Calculated properties

| Crystal | Symmetry | Case | Functional | Remark | Result | lab value |
|---|---|---|---|---|---|---|
| GeSiN2O | Cm, no. 8 | uniaxial strain ε = +1.5% along [010] | PBE | - | unit-cell edge length a 5.645 Å; unit-cell edge length b 9.305 Å; c-axis lattice parameter 5.024 Å; ρ_calc 3.643 g cm⁻³; average nearest-neighbour interatomic distance 1.725 Å; distance from silicon to the closest atom in its first coordination shell 1.653 Å | - |
| Na4CuCrF8 | P4/mmm, no. 123 | - | PBE+U | - | maximum local spin moment 3.580 μB | - |
| Hf5CN4 | R-3m, no. 166 | (0001) in-plane biaxial strain of -2.4%, no out-of-plane cell relaxation | PBE | - | calculated VBM–CBM gap 0.00 eV | - |
| BaPbSn2Se6 | P4/mmm | - | LAK | - | N(E) within ~0.2 eV of E_F 0.339 states/eV per atom | - |
| HfTi3Si4 | Pmn21 | -1% biaxial strain in the (001) plane | LDA | - | cell volume per atom 14.5 A^3/atom | - |
| SrV4O8 | C2/m, no. 12 | - | PBE+U | - | cell volume per atom 14.4 A^3/atom | - |
| ordered In0.2Ga0.4Al0.4P | Imm2, no. 44 | - | LDA | - | orientationally averaged effective hole mass (harmonic average) 0.256 m0 | - |
| MnPtS2 | C2/m, no. 12 | - | TPSS | doubtful: it includes the strain energy of another functional's geometry | E_form -0.32 eV per atom | - |
| HfGeO4 | Cmmm | -1% biaxial strain in the (001) plane | PBE | - | calculated minimum direct band gap 1.822 eV | - |
| harmunite (calcium ferrite) | - | - | PBE+U | - | E_form -2.21 eV per atom | formation enthalpy -1476.5 kJ/mol (298 K) |
| YAlN2 | P3m1, no. 156 | - | HSE06@PBE | - | calculated minimum direct band gap 3.532 eV | - |
| Sr2MnCoO6 | P4/mmm, no. 123 | - | PET-OMat-S (machine-learned potential) | without LO-TO splitting | maximum zone-center phonon frequency (no LO-TO splitting) 484 cm^-1 | - |
| Ta2WMo2 | C2/m, no. 12 | (001) in-plane biaxial strain of +1.5%, no out-of-plane cell relaxation | PET-MAD-S 1.6 (machine-learned potential) | - | total energy per atom referenced to zero strain 9.622 meV per atom; mean in-plane stress (negative in compression) 6.086 GPa | - |
| ZrTaWC3 | P-3m1, no. 164 | uniaxial strain ε = -2.4% along [1-100] | PBEsol | - | cell volume per atom 11.1 A^3/atom | - |
| GeSi3C3Sn | Cm | - | PBEsol | - | N(E) within ~0.2 eV of E_F 0.072 states/eV per atom | - |
| Bi2RuAlO6 | P4/mmm, no. 123 | using the Bi2RuFeO6 cell parameters | LDA | - | N(E) within ~0.2 eV of E_F 0.404 states/eV per atom | - |